Simulation summary

indium-doped wurtzite Al0.83Sc0.17N (8.33% of cation sites), zero stress, one Al36Sc8In4N48 SQS supercell, coherent switching path through the planar layered-hexagonal structure | PBEsol (remark: not checked against measurements) | activation barrier for ferroelectric switching: 149.7 meV per formula unit | energy difference between the reversed and initial states at fixed dopant positions: 2.2 meV per formula unit | Psp (half the switching charge along c): 121.5 μC cm⁻²
Mo(110), with half a layer of O in threefold hollows (2×1), C atom (bonded to 2 H and C, and to 2 Mo of the surface) of intact adsorbed C2H4, coverage 0.89 per nm² | RPBE ΔSCF on r2SCAN+rVV10 geometries (remark: a bond of the surface opens) | binding energy of the C 1s photoemission line (zero at the Fermi level, calibrated using one measured line): 283.81 eV
gas-phase reaction Nb(iPr)F4 → NbF4 + iPr | a collision-limit estimate on PBE0-D3(BJ) (remark: not checked against measurements) | log10 of the upper limit to the high-pressure-limit rate constant (s⁻¹) at 200 °C: -2.3 | log10 of the upper limit to the high-pressure-limit rate constant (s⁻¹) at 300 °C: 1.5 | log10 of the upper limit to the high-pressure-limit rate constant (s⁻¹) at 400 °C: 4.1
adsorbate layer of AlCl on RuAl(100) with Al termination, in-plane cell area 1.07 nm² | RPBE//rev-vdW-DF2 (remark: not checked against measurements) | integral adsorption energy per adsorbate at 0.9 nm⁻² (negative if bound): -1.08 eV | integral adsorption energy per adsorbate at 3.7 nm⁻² (negative if bound): -1.72 eV | integral adsorption energy per adsorbate at 4.7 nm⁻² (negative if bound): -1.67 eV | integral adsorption energy per adsorbate at 5.6 nm⁻² (negative if bound): -1.60 eV | integral adsorption energy per adsorbate at 6.5 nm⁻² (negative if bound): -1.59 eV | integral adsorption energy per adsorbate at 8.4 nm⁻² (negative if bound): -1.36 eV
monoclinic HfO2 in P21/c, Se on O's site, on the O site with 4 Hf neighbours at a mean 2.20 Å, net spin 0 μB at charge +4 and 1 μB at charge +3, in a metastable form at charge +3 | r2SCAN (remark: it has rearranged away from the named sites; one charge is never the lowest (negative U); such values missed their lab check) | 0 K emission peak width (FWHM) for capture of a CBM electron by the +4 charge state: 0.56 eV
Mn(MeCp)(CO)3 adsorbed on hydroxylated α-Al2O3(0001), with 15.3 bridging OH per nm², coverage 0.73 per nm², intact | r2SCAN+rVV10 | deformation energy of the surface: 0.05 eV | adsorbate distortion energy: 0.02 eV | interaction energy of the deformed adsorbate and surface: -0.92 eV | non-local van der Waals contribution to the adsorption energy: -0.45 eV
H2O(ads) on bare β-phase Si3N4(0001), coverage 0.67 per nm², reacted: split into OH (on Si) and H (on N), 1 O-H bond opened | r2SCAN+rVV10 (remark: not checked against measurements; the surface is metastable, as it has a lower form; other products may be lower) | reactive adsorption energy E_ads vs. gas-phase adsorbate (more negative = stronger binding): -4.14 eV
splitting of surface-bound SiH2Cl2 into surface-bound SiHCl2 and one hydrogen adatom on the silicon/titanium-terminated (131) face of C54 TiSi2 (a-axis shortest, c-axis longest) | rev-vdW-DF2 (remark: it probably has a faster way to split) | TS Si···H distance (bond cleavage): 1.81 Å | imaginary frequency of the transition state (magnitude, rigid slab): 15 cm-1 | net atomic Bader charges summed over the adsorbate in the transition state: -0.89 e | ZPVE correction to the forward barrier height: -0.02 eV
Al in Fm-3m, free-standing 1.15 nm thick (111) film, 5 atomic layers, with 7.3 F atoms/nm² adsorbed in an ordered layer on the top face | RPBE on rescaled r2SCAN geometries (remark: not checked against measurements) | adsorption energy per F atom relative to ½ F2 (negative = bound, no ZPE): -3.82 eV
the reaction Ir(CH2CHCH2)2* → Ir(CH2CHCH2)(CH2CCH2)* + H* on Ir(211) | harmonic transition-state theory on RPBE//rev-vdW-DF2 | 200 °C forward rate constant, log10(k/s⁻¹): 7.9 | 300 °C forward rate constant, log10(k/s⁻¹): 8.8 | 400 °C forward rate constant, log10(k/s⁻¹): 9.5 | 300 °C reverse rate constant per site at unit coverages, log10(k/s⁻¹): 4.7
amorphous Ga-Zn-O with Ga:Zn = 1:1, Ga atom (neighbours O at 1.85, 1.90 and 1.90 Å; nearest metal Zn at 2.89 Å; 1.77 Å from the defect) with the most spin in its sphere at an O vacancy (charge +1; the missing O was bonded to 2 Ga and 2 Zn; nearest metals Ga at 1.8 Å, Ga at 1.8 Å, Zn at 2.3 Å, Zn at 2.4 Å and Zn at 3.5 Å) | LAK on r2SCAN geometries (remark: a learned potential made the glass; this form is never the stable one in HSE06) | atomic s spin population ρs in the PAW sphere: 0.100 electrons | p-orbital spin population in the atom's PAW sphere: 0.085 electrons | local d spin magnetization in the PAW sphere: 0.010 electrons
Sn-substituted In2O3 (Ia-3, 3.12% of In atoms replaced, dopant density 9.5×10²⁰ cm⁻³), r2SCAN cell dimensions of the dopant-free crystal, periodic neutral dopants on 6-coordinate sites with O ligands, local point group -3, spin-orbit effects excluded | r2SCAN (remark: not checked against measurements; another form is close in energy, and other methods may prefer it) | EF relative to the CB edge: 1.202 eV
gas-phase ion-pair formation e⁻ + Si(nPr)(OMe)2 → Si(OMe)2⁺ + nPr⁻ + e⁻ | B2GP-PLYP-D3(BJ)//ωB97X-D3(BJ) (remark: not checked against measurements) | Eth (thermochemical, 0 K): 10.10 eV
the reaction CH3OH* → CH3O* + H* on Ni(111) | RPBE//rev-vdW-DF2 (remark: not checked against measurements) | ΔE_rxn (species adsorbed separately): -0.31 eV
initially bare monoclinic ZrO2(-111), after adsorbing 6.8 HF per nm², 1.33 nm² cell | HSE06//r2SCAN+rVV10 (remark: a rebuilt layer, which a real surface needn't reach) | HOMO level of the slab relative to vacuum: -8.22 eV | lowest unoccupied state of the slab, referenced to the vacuum level: -3.05 eV
Cu in Fm-3m, sulfur replacing copper at the 60-degree (1/2)⟨110⟩ dislocation, b = 1/2⟨110⟩, line direction ⟨110⟩, slip plane (111), defect spacing of 7.6 Å along the line | RPBE on PBEsol geometries (remark: the same calculation in r2SCAN missed its lab check) | dislocation binding energy Eb (Eb > 0 means attraction): 0.21 eV
amorphous In-Ga-Zn oxide (In:Ga:Zn = 2:3:1), O atom (bonded to 2 Ga; 1.75 Å from the defect) at interstitial H (charge -1; as a hydroxyl; nearest metals Zn at 2.5 Å, Ga at 2.5 Å, Ga at 2.6 Å, Ga at 2.8 Å and Ga at 3.2 Å) | r2SCAN (remark: such values missed their lab check; a learned potential made the glass; metals trap two of the electrons, and in HSE06 such forms are almost never as stable as charge +1) | NQCC C_Q for ¹⁷O: -6.07 MHz | η (EFG): 0.66
gaseous GeF4(OH2), name: aquatetrafluorogermanium | ωB97M-V without VV10//ωB97X-D3(BJ) | magnitude of the dipole moment: 4.56 D
hydrogenated amorphous silicon carbonitride (a-SiCN:H, 39 at.% H, Si36N22C28H54 cell), one HF molecule, lowest-energy site in one cell, centered 1.75 Å from the nearest atom of the pristine glass, shortest contact H–N 1.49 Å | PBE0-D3(BJ) on r2SCAN+rVV10 geometries (remark: not checked against measurements; the glass is a bond-switching model; for the intact gas, which may also react with the glass) | incorporation energy E_inc (free-gas reference, negative means bound): -0.73 eV
aqueous equilibrium [ReO3(OH)(H2O)] + Cl⁻ + H⁺ ⇌ [ReO3Cl(H2O)2] | r2SCAN-D4/SMD//B3LYP-D4 with no outer waters and a literature proton hydration energy (remark: not checked against measurements, and ωB97M-V/SMD's mean absolute error on binding constants is 8.1 log units) | decimal logarithm of the equilibrium constant K at 25 °C: 2.2
amorphous InGaZnO4 (cooled at 270 K/ps), Ga atom (with a share of the trapped electrons; neighbours O at 1.84, 1.91 and 1.95 Å; nearest metal Ga at 2.46 Å; 3.04 Å from the defect) at interstitial H (charge -1; as a hydroxyl; nearest metals Zn at 2.6 Å, In at 2.6 Å, In at 2.7 Å, Ga at 3.0 Å and In at 3.4 Å) | r2SCAN (remark: such values missed their lab check; a learned potential made the glass; metals trap two of the electrons, and in HSE06 such forms are almost never as stable as charge +1) | nuclear quadrupole coupling constant C_Q of ⁷¹Ga: -30.0 MHz | η (EFG): 0.28
a Ge dangling bond (backed by three Ge) near the interface of GeO2 on Ge(001), 1.5 Å into the Ge from interface 2 | HSE06 (remark: one site in one model; this method failed its lab check on Si and SiC) | Fermi energy relative to the Ge VBM at which charge states 0 and -1 are equally stable: 0.02 eV | (0/-1) charge transition level below the CBM of Ge: 0.64 eV | ε(0/-1) − E_VBM, a-GeO2: 3.20 eV | CTL (0/-1) depth below the a-GeO2 CBM: 1.99 eV
4H-SiC in P63mc, B on C's site, 4H polytype, charge 0, spin 1/2, on the quasi-cubic site of C, about C1 symmetry, nucleus: Si with 3 C at 1.87 to 1.91 Å and 1 B at 1.97 Å, 1.97 Å from the atom with the most spin | PBEsol on HSE06 geometries | net spin within the atom's Voronoi cell: 0.053 electrons
a free-standing (111) film of 5 cation layers cut from polar orthorhombic (Pca21) Hf0.5Zr0.5O2, polar axis c, Hf and Zr in alternate planes, with 5 H2O taken up on each face per 45 Å² cell | LDA on r2SCAN+rVV10 geometries (remark: not checked against measurements; includes the effect of the field from its faces' net charge) | surface excess energy per unit area relative to the parent crystal and gaseous H2O at 0 K, averaged over both sides: -0.950 J m-2 | excess energy over the bulk monoclinic (P21/c) polymorph and free H2O molecules at 0 K: -225.9 meV per cation
Ge(100)-(2×1) surface made up of H–Ge–Ge–OH dimers with all OH groups on one side of the row, band of the O-H stretch of OH bonded to Ge (4 modes per cell) at the reacting site before the step O-H* + SiMe3(NMe2) → O-SiMe3* + HNMe2, in-plane cell area of 1.3 nm² | r2SCAN+rVV10 | harmonic wavenumber of the lowest mode in the band: 3754 cm-1 | harmonic frequency ω of the band's highest-frequency mode: 3763 cm-1
O vacancy near the amorphous Al2O3/β-Ga2O3(-201) interface, 1.1 Å into the amorphous Al2O3 from interface 1, total charge 0, reaction: the O vacancy + H2 → 2 H on its cations | r2SCAN + harmonic transition-state theory (remark: one path at one site in one model; only H's modes are counted; no tunnelling; not checked against measurements) | deuterium kinetic isotope effect (kH/kD) on the forward rate constant at 125 °C: 2.0 | deuterium kinetic isotope effect (kH/kD) on the forward rate constant at 400 °C: 1.8 | factor by which the reverse reaction is faster with hydrogen than with deuterium at 125 °C: 1.4 | factor by which the reverse reaction is faster with hydrogen than with deuterium at 400 °C: 1.3
amorphous In-Zn-O with In:Zn = 1:1, In atom (neighbours O at 2.00, 2.13, 2.25 and 2.32 Å; H at 1.80 and 2.36 Å; nearest metal Zn at 2.96 Å; 1.8 Å from the defect) at an O vacancy holding two H (charge 0; as two H on metals; the missing O was bonded to 4 In; nearest metals In at 2.1 Å, In at 2.2 Å, In at 2.2 Å, In at 2.3 Å and Zn at 3.5 Å) | LAK ΔSCF on r2SCAN geometries (remark: not checked against measurements; a learned potential made the glass) | core-electron binding energy shift ΔCEBE of In 3d from the In mean in the defect-free film: 0.00 eV
GaF3(01-12) plus one GaF3 unit, reaction Ga* + 3 F* + Hacac(g) → GaF2(acac)(g) + HF(g) at the added Ga atom (originally bonded to 6 F), surface area of 2.01 nm² per cell | HSE06-D3(BJ)//r2SCAN+rVV10 (remark: r2SCAN+rVV10 missed its lab check on which materials etch) | ΔE_rxn per atom removed (overall reaction): 1.42 eV
amorphous In-Zn-O with In:Zn = 1:5, Zn atom (bonded to 4 O; 2.70 Å from the defect) at interstitial H (charge +1; as a hydroxyl; nearest metals Zn at 2.5 Å, Zn at 2.5 Å, Zn at 2.6 Å, Zn at 2.7 Å and Zn at 2.8 Å) | LAK on r2SCAN geometries (remark: such values missed their lab check; a learned potential made the glass; includes a lasting rearrangement of the glass) | ⁶⁷Zn quadrupole coupling constant (C_Q): 32.0 MHz
gaseous TiO, name: titanium monoxide | r2SCAN-D4//ωB97X-D3(BJ) (remark: the singlet is spin-contaminated, so the true gap is probably about twice this) | singlet energy relative to the triplet (without ZPE): 0.48 eV
one iridium atom on free-standing monolayer 1H-TaS2 with one tantalum vacancy | RPBE on rev-vdW-DF2 geometries (remark: not checked against measurements; leaving the opening costs more) | energy barrier for passing through the monolayer from its lowest-energy site: 4.40 eV
loss of one Ba atom from Ba(OH) to give OH in the gas phase | r2SCAN-D4//ωB97X-D3(BJ) (remark: not checked against measurements) | bond cleavage energy at 0 K: 4.80 eV